Computed values

Compound, System, Method, Remark, Mean Cu–Cu bond distance [Å], Mean bond length between neighboring copper and palladium atoms [Å], Mean Pd–Pd bond distance [Å], Mean bond length between neighboring copper and silicon atoms [Å], Mean bond length between neighboring palladium and silicon atoms [Å]
amorphous-phase Pd78Cu6Si16, "without spin, neighbours within 0.45 Å of the summed covalent radii", r²SCAN, a learned potential made the glass, 2.59, 2.69, 2.85, 2.59, 2.46